{"formula": "LaAg5Se4", "sg": "C2/m", "case": "-1.6% isotropic strain within the (100) plane", "xc": "r²SCAN", "longest distance from La to its first shell of neighbours [Å]": 3.069, "strain normal to the (100) plane [%]": 1.726}
{"formula": "YHfPt6", "sg": "Cmmm", "case": "Cmmm atomic arrangement", "xc": "BEEF-vdW", "density of states within about 0.4 eV of the Fermi level [states/eV per atom]": 0.483}